First-principles data

formula & symmetry & method & result \\
\hline
ordered Hf$_{0.5}$Ti$_{0.5}$Mo$_{2}$ & F$\bar{4}$3m & r2SCAN & electrons per atom (filled shells, Hf 5d) 2.9; band centre from the Fermi level (filled shells, Hf 5d) -1.76 eV; electrons per atom (filled shells, Ti 3d) 2.7; band centre from the Fermi level (filled shells, Ti 3d) -1.32 eV; electrons per atom (filled shells, Mo 4d) 5.3; band centre from the Fermi level (filled shells, Mo 4d) -2.41 eV \\
Mg$_{5}$Ag$_{2}$ & Ibam & r2SCAN & elastic constant (C11) 85.1 GPa; elastic constant (C12) 47.1 GPa; elastic constant (C13) 37.5 GPa; elastic constant (C22) 81.0 GPa; elastic constant (C23) 27.8 GPa; elastic constant (C33) 88.0 GPa \\